Computed values

CaAg2V4O12 (space group No. 125)
functional: r2SCAN with spin–orbit coupling
remark: The holes are so heavy that they may hop rather than move in bands, which the calculation assumes
intrinsic electron or hole concentration at 900 K: 8.2e+15 cm⁻³

SnIrSe (space group No. 14)
functional: r2SCAN
Fröhlich polaron constant α of conduction electrons: 0.585
electron polaron stabilization energy: 14 meV
electron polaron effective mass: 2.3 m0
Fröhlich α (holes): 0.240
binding energy of the hole polaron: 5.7 meV
polaron effective mass mp* (holes): 0.37 m0

NiMoO4 (space group No. 63), 600 K
functional: r2SCAN+U
a-axis lattice thermal conductivity: 5.2 W/(m·K)
LTC along the b-axis: 4.5 W/(m·K)
lattice thermal conductivity κl in the c direction: 4.3 W/(m·K)

Ca2Ga2SiO6(OH)2 (space group No. 121)
functional: r2SCAN
C11: 152 GPa
C12: 63.5 GPa
C13: 71.4 GPa
C33: 147 GPa
C44: 47.8 GPa
C66: 41.4 GPa

Heusler Co2NbAl (space group No. 225)
functional: PBEsol
ħω_p (majority spin): 2.8 eV
majority-spin density of states at the Fermi level: 0.24 per eV per atom
λep for majority-spin carriers: 0.25
electron–phonon transport coupling constant λtr for majority-spin carriers: 0.27

Cs2YbCl4 (space group No. 139)
functional: r2SCAN+rVV10 and r2SCAN
wavenumber ν̃ of the most intense IR line: 263 1/cm
maximum IR mode intensity: 191 km/mol
sum of IR intensities: 693 km/mol
ωLO,max: 278 1/cm

RbCeS2 (space group No. 166)
functional: r2SCAN+rVV10
single-axis rms displacement u_rms (Rb, 0 K): 0.051 Å
single-axis rms displacement u_rms (Ce, 0 K): 0.036 Å
single-axis rms displacement u_rms (S, 0 K): 0.054 Å

BaY2MgO5 (space group No. 71), 300 K
functional: r2SCAN
lattice contribution to the thermal conductivity: 3.9 W/(m·K)
lattice contribution to thermal conductivity in the isotopically pure limit: 3.9 W/(m·K)
lattice thermal conductivity at a crystallite size of 100 nm: 3.2 W/(m·K)
thermal diffusivity α (lattice only): 1.6 mm²/s
ρc_v: 2.47 MJ/(m³ K)
anharmonic phonon linewidth as a percentage of phonon frequency (weighted by heat capacity): 3.9

CuMgCoO4 (space group No. 74), 300 K
functional: r2SCAN+U
ω at 50% κph accumulation: 87 1/cm
ω at 90% κph accumulation: 209 1/cm

Na2Mg2RuH8 (space group Pbam), electrons
functional: r2SCAN with spin–orbit coupling
maximum power factor divided by relaxation time at room temperature: 12 ×10¹⁰ W/(m K² s)
maximum power factor divided by relaxation time at 600 K: 25 ×10¹⁰ W/(m K² s)
maximum power factor divided by relaxation time at 900 K: 42 ×10¹⁰ W/(m K² s)

Li4Al3Si3O12Cl (space group P-43n)
functional: r2SCAN
ion-clamped dielectric constant: 2.36
lattice contribution to the permittivity ε_latt: 2.73
optical refractive index: 1.54
linear birefringence: 0.000
sub-bandgap reflectance: 0.045
electronic polarisability: 22.3 Å³ per formula unit

Nb3Cl8 (space group No. 164)
functional: r2SCAN+rVV10 and HSE06
ion-clamped dielectric constant: 5.82
lattice contribution to the permittivity ε_latt: 1.99
optical refractive index: 2.41
linear birefringence: 0.769
sub-bandgap reflectance: 0.171
electronic polarisability: 35.5 Å³ per formula unit

olivine-type CaMnGeO4
functional: r2SCAN+U
mean Ca on-site force constant: 138 N/m
mean Mn on-site force constant: 130 N/m
mean Ge on-site force constant: 582 N/m
mean O on-site force constant: 216 N/m

Cd2V2O7 (space group No. 12), hole carriers
functional: HSE06 with spin–orbit coupling
maximum power factor divided by relaxation time at room temperature: 13 ×10¹⁰ W/(m K² s)
maximum power factor divided by relaxation time at 600 K: 30 ×10¹⁰ W/(m K² s)
maximum power factor divided by relaxation time at 900 K: 36 ×10¹⁰ W/(m K² s)

MoF4 (space group No. 1)
functional: r2SCAN+U+rVV10
spontaneous polarization: 34.4 μC/cm2

MgNiTi2O6 (space group No. 146)
functional: r2SCAN+U
rms thermal displacement of O atoms parallel to c at 298 K: 0.072 Å
root-mean-square displacement of oxygen perpendicular to the c axis at 298 K: 0.068 Å